DFT results

Crystal, Symmetry, System, Method, Remark, Result
NbW2AlN4(11-20), P3m1, 6.0 Å thick, HSE06 hybrid DFT, doubtful: it includes the strain energy of another functional's geometry, surface energy 1.30 J/m2
Cs2SbOF5, I4mm, "neutral vacancy on the Cs sublattice, 36-atom cell, μi = μi(pure element)", r2SCAN+D4, -, defect formation energy 5.81 eV
Cs2BaI4(100), C2/m, 13.4 Å thick, DFT (PBEsol), -, surface energy 0.08 J/m2
Y3Cu, P4/mmm, "(110) surface, 7.3 Å film", DFT-LDA, doubtful: it includes the strain energy of another functional's geometry, surface energy 1.23 J/m2
MgB4, Pnma, "Cu replacing Mg, 1-in-8 replacement", r2SCAN meta-GGA, -, lattice constant a 5.522 Å; lattice constant b 4.389 Å; lattice constant c 7.299 Å; mean distance from the doped site to its 5 nearest neighbours 2.351 Å; change in volume per atom -0.419 %
Y7Rh3, P6_3mc, "neutral O interstitial, 40-atom host supercell", r2SCAN+D3(BJ)-ATM, -, density of states within about 0.4 eV of the Fermi level 0.959 states/eV per atom
CoNiCuAl, F-43m, -, EAM (force field), -, bulk modulus 119 GPa
RbUCuS3, Cmcm, "P replacing S (5-fold site), 1-in-18 replacement", BEEF-vdW, doubtful: it includes the strain energy of another functional's geometry, substitution energy 1.68 eV
YTi2Rh2, I4/mmm, "(100) surface, 6.3 Å film", r2SCAN+SOC, -, density of states within about 0.2 eV of the Fermi level 1.081 states/eV per atom
AuI, Cmcm, "S replacing I, 1-in-16 replacement", optB88-vdW, doubtful: it includes the strain energy of another functional's geometry, substitution energy 0.98 eV
Na3Ba3As2Bi, P-62m, -, r2SCAN+SOC, -, hole mass (harmonic mean over directions) 0.277 m_e
CrBO4, I-4, "neutral vacancy on the Cr sublattice, 30-atom host supercell", DFT (PBEsol), -, mean outward shift of the defect site's first shell of neighbours -0.040 Å; largest shift of a host atom 1.128 Å
Pb4Cd2SnTe7, Cm, "Ag replacing Pb (site 2 of 4), 1-in-12 replacement", DFT (PBEsol), -, substitution energy 1.05 eV
chalcopyrite GaAlAs2(110), -, 18.0 Å thick, HISS+SOC, -, computed band gap 1.78 eV
MgY2Pt3Ge4, P-4m2, "neutral Pt-on-Ge antisite (site 2 of 3), 30-atom host supercell", DFT-LDA, -, density of states within about 0.4 eV of the Fermi level 0.439 states/eV per atom
La2TaN3O, Immm, "neutral vacancy on the N sublattice (next to 2 Ta), 35-atom host supercell", DD-r2SCANH, doubtful, net spin moment of the cell 0.250 μB; largest spin moment on one atom 0.026 μB
ZrSe2Br2, P-1, "nanosheet, 2-layer", rVV10, -, ionization energy 5.90 eV
MgPt3O6, Cmmm, "Li replacing Mg, 1-in-4 replacement", HSE06 hybrid DFT, doubtful: it includes the strain energy of another functional's geometry, substitution energy 2.44 eV
Mg2BrI3, Pm, -, DFT-LDA, -, mean electron mass 0.28 m_e
HfZr3Sn2N2, P3m1, "Na substituting for Zr (site 1 of 3), 1 in 12", HSE06 hybrid DFT, doubtful, substitution energy 1.79 eV
HfTe, P-6m2, "neutral native Hf interstitial, Te-rich limit, 36-atom supercell", PET-MAD-S 1.6 (machine-learned potential), -, defect formation energy 6.34 eV
BaCaZn, P4/nmm, "Ag replacing Zn, 1-in-8 replacement", vdW-DF2, -, substitution energy -0.14 eV
GdRhSi(110), Pnma, 7.3 Å thick, HISS, -, computed band gap 0.00 eV
Au3In2Sn(010), P2_1/m, 7.7 Å thick, HSE06 hybrid DFT, -, computed band gap 0.00 eV